At the HSE06+D3(BJ) level, trigonal ordered Ta0.5Nb0.5S2 (P3m1, trigonal) ((2+2) SL) shows an enthalpy of formation of -1.3 eV per atom. According to GGA-PBEsol, wolframite-type manganese molybdate (remark: not the ground state) has an enthalpy of formation of -1.9 eV per atom. Measurements on MnMoO4 (monoclinic, C2/m) find a formation enthalpy of -1191.6 kJ/mol (298 K).